First-principles data

compound  space group  method  remark  highest phonon wavenumber at q = 0 (without LO–TO splitting) [1/cm]
orthorhombic Mo$_2$W$_3$Ta  #35  PBEsol  without LO-TO splitting  252